Simulation summary

crystal; symmetry; functional; result
tetragonal Pt4Rh; #87; r2SCAN; "states at Fermi level with spin-orbit coupling 1.23 per eV per atom; cohesive energy with spin-orbit coupling 5.19 eV/atom"
triclinic C30H40S8; #2; HSE06; theoretical band gap 2.30 eV
V4IrGaC2; P-6m2; r2SCAN; "mean Bader basin volume (V) 8.9 Å³; mean Bader basin volume (Ir) 19.2 Å³; mean Bader basin volume (Ga) 17.4 Å³; mean Bader basin volume (C) 10.2 Å³"
monoclinic BKSe3; #9; r²SCAN+rVV10; "electrons per atom (filled shells, K 3p) 6.0; band centre from the valence band top (filled shells, K 3p) -14.09 eV; electrons per atom (filled shells, B 2p) 2.4; electrons per atom (filled shells, Se 4p) 4.3; band centre from the valence band top (filled shells, Se 4p) -3.04 eV"